Computed values

crystal & space group & method & remark & formation enthalpy [eV per atom] \\
\hline
TiSnPtS$_6$ (titanium tin platinum sulfide) & R3 & DFT (LDA) & doubtful: it includes the strain energy of another functional's geometry & -0.8 \\
Al$_5$InGa$_2$Te$_2$Se$_6$ & Pm & rev-vdW-DF2 & - & -0.6 \\
Y$_4$Al$_3$GaO$_{12}$ (yttrium aluminum gallium oxide) & P$\bar{1}$ & DFT-HSE06 & - & -3.4 \\
La$_2$Sc$_2$BiSb (lanthanum scandium bismuth antimonide) & I4mm & DFT-PBEsol & - & -0.8 \\